{"formula": "monoclinic InGa3N4", "sg": "Cm", "xc": "r²SCAN", "α_a (300 K) [×10⁻⁶ K⁻¹]": 3.7, "linear thermal expansion coefficient α_b at 300 K [×10⁻⁶ K⁻¹]": 3.5, "lattice thermal expansion coefficient (1/c)(dc/dT) at 300 K [×10⁻⁶ K⁻¹]": 4.9}
{"formula": "Ba4Zr3S10", "sg": "I4/mmm", "xc": "r²SCAN+rVV10", "energy above the convex hull [meV atom⁻¹]": 13, "atomisation energy per atom [eV/atom]": 5.57, "density [g/cm³]": 4.27}